DFT results

Li₃Mg₂FeO₆ (lithium magnesium iron oxide) (#12) | r2SCAN+U | modulus of elasticity in shear 79 GPa | Young modulus 192 GPa
Cu₂ZrO₄ (copper zirconium oxide) (#88) | r2SCAN+U | modulus of elasticity in shear 84 GPa | Young modulus 223 GPa
Ni₁₂Sb₃As₂ (#10) | r2SCAN+rVV10 | modulus of elasticity in shear 42 GPa | Young modulus 118 GPa
Co₂NiIr intermetallic (#63) | r²SCAN | modulus of elasticity in shear 110 GPa | Young modulus 287 GPa
HfSi₂P₄ (#160) | r²SCAN | modulus of elasticity in shear 27 GPa | Young modulus 65 GPa
AlB₂ (aluminum boride) (#191) | r²SCAN | modulus of elasticity in shear 125 GPa | Young modulus 309 GPa; vs experiment: Young's modulus = 412 GPa
Ta₃₂GaSe₇ (tantalum gallium selenide) (#99) | r2SCAN+rVV10 | modulus of elasticity in shear 66 GPa | Young modulus 164 GPa
Lu₇ThV₈O₂₄ (lutetium thorium vanadium oxide) (#6) | r²SCAN | modulus of elasticity in shear 80 GPa | Young modulus 212 GPa